Calculated properties

When α-V2O5 in Pmmn (+0.5% biaxial strain in the (100) plane) is calculated with PBE0, the calculated band gap is 4.1 eV. Experimentally, unstrained V2O5 (Pmmn) has a band gap of 2.1 eV. When ordered In₀.₅Ga₀.₅As₀.₅Sb₀.₅ in #25 (on the lattice of InGaPSb) is calculated with r2SCAN (remark: doubtful: the gap is so narrow that the bands may be crossed or inverted), the calculated band gap is 0.0 eV. When NbRu₂Mo in #99 is calculated with PET-OMat-S (machine-learned potential), the volume is 16 Å³ per atom. When LiI in P63mc (-0.75% biaxial strain in the (0001) plane) is calculated with PBEsol, the hole mass (harmonic mean over directions) is 0.884 m_e, the energy relative to the unstrained cell is 0.260 meV/atom and the mean in-plane stress, positive in tension is -0.175 GPa. We ran LDA on Ca2Bi2Se5 in P-3m1 (on the lattice of Pb2Bi2Se5) and found that its hole mass (harmonic mean over directions) is 0.386 m_e. When PtLi3Sn4 in P2/m is calculated with PBEsol, the calculated band gap is 0.0 eV. When TlGaSeTe in #156 is calculated with PBE+D3(BJ), the volume is 30 Å³ per atom. We ran rVV10 on α-PbO in P4/nmm (-1.5% biaxial strain in the (001) plane) (remark: without LO-TO splitting) and found that its highest zone-center phonon frequency is 409 cm⁻¹.